We ran transition-state theory on optB88-vdW//r2SCAN+rVV10 (no better than guessing on published processes) on the initial uptake of tricarbonyl(trimethylenemethane)ruthenium after the inhibitor acetic acid (100 Pa; a full layer wherever it stays) on Ru(0001) (bare) versus SiOCH, represented by methylated amorphous SiO$_{2}$ with 2.8 Si–CH$_{3}$ and 1.4 OH per nm² (precursor at 10 Pa) (remark: r2SCAN+rVV10 missed its lab check on sticking probabilities; first steps on ideal surfaces, not a film's selectivity; one patch of a glass that a learned potential made; the slab may have a lower form; this approach missed its lab check on selectivity; uptake on Ru(0001) is rough; uptake on SiOCH may be too high) and found that its log10 of the uptake selectivity for Ru(0001) over SiOCH (ratio of rates) at 150 °C is -9.4, its log10 of the uptake selectivity for Ru(0001) over SiOCH (ratio of rates) at 250 °C is -7.7 and its log10 of the uptake selectivity for Ru(0001) over SiOCH (ratio of rates) at 350 °C is -6.6.